Computed values

Q: What does ωB97X-D3(BJ) give for the gas-phase oxidative addition RhCl(CO)2 + GeH4 → RhH(GeH3)Cl(CO)2?
A: The Hirshfeld charge on the Rh in the product is 0.18 e.